Simulation summary

Formula; Space group; Case; Functional; Net moment [μB/atom]
Mn2Rh2SbIn3; Pm; on the lattice of Mn2Rh2SbBi3; PBE; 0.0
LiMn2InTe4; I-42m; -; PBE; 0.0
Sr2RhMnO6; P-3m1; -; PBE+U; 0.4
CaMn3Co4O12; Im-3; -; r2SCAN; 0.9
VS2; -; sheet, biaxially strained in plane by +2%; HSE06; 0.3
V2CrCo6Ni3; R-3m; -; PBE; 0.1
Fe3Ni4; C2/m; (100) plane strained biaxially by -3%; r2SCAN; 1.6
FeIr; R-3m; +3% biaxial strain in the (0001) plane; PBEsol; 0.0